DFT results

Crystal, Method, Remark, Work of interfacial separation [J/m²]
hexagonal NbN (10-10)/cubic AgBr (100), r2SCAN+rVV10, this method failed a lab check: work of separation, 0.523
hexagonal Zr (0001)/cubic HfO2 (111), r2SCAN+rVV10, this method failed a lab check: work of separation, 1.88